{"compound": "zinc-blende ZnS", "space_group": "F-43m, cubic", "system": "-2% (111) biaxial strain", "measured": "unstrained ZnS (zincblende, F-43m): band gap = 3.68 eV (300 K)", "method": "HSE06", "calculated band gap [eV]": 3.43}